Calculated properties

Calculations on a random alloy of InP$_{0.622}$As$_{0.378}$ (F$\bar{4}$3m, No. 216) with r2SCAN+rVV10 yield a formation enthalpy of -0.35 eV/atom. Calculations on a random alloy of SnO$_{1.262}$S$_{0.738}$ (P4$_2$/mnm, No. 136) with DFT (r2SCAN) (remark: The cell didn't keep the structure that is given, since its atoms moved up to 1.6 Å from their sites, so its values are those of a distorted form) yield a formation enthalpy of -1.10 eV/atom. Calculations on CePdAs (P6$_3$/mmc, No. 194) with DFT (r2SCAN) yield a formation enthalpy of -1.33 eV/atom. Calculations on ThPo$_2$ (P$\bar{3}$m1, No. 164) with r2SCAN+rVV10 yield a formation enthalpy of -1.02 eV/atom. Calculations on Ba$_2$FeO$_3$Br (P4/nmm, No. 129) with r2SCAN+U+rVV10 yield a formation enthalpy of -2.52 eV/atom. With r2SCAN+U, we obtain for a random alloy of Ca$_{0.875}$Y$_{0.125}$VO$_3$ (Pnma, No. 62) a formation enthalpy of -2.99 eV/atom. With r2SCAN+rVV10, we obtain for CuNb$_2$S$_4$ (P3m1, No. 156) a formation enthalpy of -1.11 eV/atom. With DFT (r2SCAN), we obtain for A15 V3As (Pm-3n) a formation enthalpy of -0.53 eV/atom. Calculations on a random alloy of In3Te2Se2 (R-3m) with r2SCAN+rVV10 yield a formation enthalpy of -0.52 eV/atom. With r2SCAN+U, we obtain for Ni$_2$ScSbO$_6$ (R3, No. 146) a formation enthalpy of -2.09 eV/atom. With DFT (r2SCAN), we obtain for Sc6S5 (C2/m) a formation enthalpy of -1.93 eV/atom. With r2SCAN+rVV10, we obtain for Cu$_5$Sn$_2$Te$_7$ (C2, No. 5) a formation enthalpy of -0.16 eV/atom. Calculations on orthorhombic lanthanum yttrium oxide with DFT (r2SCAN) yield a formation enthalpy of -3.76 eV/atom. Calculations on UFeSi (Pnma, No. 62) with DFT (r2SCAN) yield a formation enthalpy of -0.36 eV/atom. Calculations on Ti$_2$InC MAX phase with DFT (r2SCAN) yield a formation enthalpy of -0.79 eV/atom. Calculations on a random alloy of Gd1.5Y1.5GaO6 (Cmc21) with DFT (r2SCAN) yield a formation enthalpy of -3.40 eV/atom. Calculations on Ti$_4$GeN$_2$ (Cmcm, No. 63) with DFT (r2SCAN) yield a formation enthalpy of -1.41 eV/atom. Calculations on a random alloy of PdSe0.75S0.25 (P42/m) with DFT (r2SCAN) yield a formation enthalpy of -0.40 eV/atom. With DFT (r2SCAN), we obtain for Zn$_4$P$_6$ON$_{12}$ (I$\bar{4}$3m, No. 217) a formation enthalpy of -0.69 eV/atom. With DFT (r2SCAN), we obtain for a random alloy of Cr$_{0.75}$Nb$_{2.25}$B$_4$ (Immm, No. 71) a formation enthalpy of -0.68 eV/atom. With DFT (r2SCAN), we obtain for Ti$_2$S$_3$ (titanium(III) sulfide) (C2/m, No. 12) a formation enthalpy of -1.62 eV/atom. With r2SCAN+U, we obtain for a random alloy of Ba5V2.5Co2.5O14 (C2/m) a formation enthalpy of -2.53 eV/atom. With DFT (r2SCAN), we obtain for a random alloy of Sc$_{0.625}$Mo$_{0.375}$N (Fm$\bar{3}$m, No. 225) a formation enthalpy of -1.54 eV/atom. Calculations on a random alloy of Cd0.486Zn0.514Se (F-43m) with r2SCAN+rVV10 yield a formation enthalpy of -0.77 eV/atom. With r2SCAN+rVV10, we obtain for CuPdF$_5$ (C2/c, No. 15) a formation enthalpy of -1.55 eV/atom. Calculations on a random alloy of Cd$_{0.75}$Zn$_{0.25}$GeP$_2$ (I$\bar{4}$2d, No. 122) with DFT (r2SCAN) yield a formation enthalpy of -0.19 eV/atom. Calculations on Ba2Cu3O6Sm (#123) with DFT (r2SCAN) yield a formation enthalpy of -2.12 eV/atom. With r2SCAN+U, we obtain for Ni$_5$O$_4$(AsO$_4$)$_2$ (C2, No. 5) a formation enthalpy of -1.14 eV/atom. With r2SCAN+U, we obtain for a random alloy of Ni$_{0.75}$Fe$_{0.25}$WO$_4$ (P2/c, No. 13) a formation enthalpy of -1.96 eV/atom. Calculations on a random alloy of CuIn$_{0.5}$B$_{0.5}$S$_2$ (I$\bar{4}$2d, No. 122) with DFT (r2SCAN) yield a formation enthalpy of -0.47 eV/atom. Calculations on a random alloy of Lu$_2$Ru$_{0.25}$Sn$_{1.75}$O$_7$ (Fd$\bar{3}$m, No. 227) with DFT (r2SCAN) yield a formation enthalpy of -2.74 eV/atom. Calculations on a random alloy of In$_2$V$_{0.375}$Ti$_{0.625}$O$_5$ (Pna2$_1$, No. 33) with r2SCAN+U yield a formation enthalpy of -2.33 eV/atom.